Calculated properties

| Compound | Symmetry | System | Functional | Remark | Result |
|---|---|---|---|---|---|
| HfSnS4 | Imma, #74 | - | LAK | doubtful: it includes the strain energy of another functional's geometry | enthalpy of formation -1.1 eV atom⁻¹ |
| rock-salt YN | Fm-3m, #225 | Hf-for-Y substitution, substitution level 1/16 | rev-vdW-DF2 | doubtful: it includes the strain energy of another functional's geometry | energy of substitution -0.5 eV |
| ordered InSe0.5S0.5 | P3m1, #156 | nanosheet, layer count 1 | PBE+D3(BJ) | doubtful | conduction band minimum below the vacuum level 4.5 eV |
| NiZrP2 | P4/nmm, #129 | - | LDA | - | electronic DOS in a window of about ±0.2 eV centered on the Fermi energy 0.419 states/eV per atom |